First-principles data

YSi in contact with Si(111), with segregated As | r²SCAN | interface energy E_int: 0.56 J/m²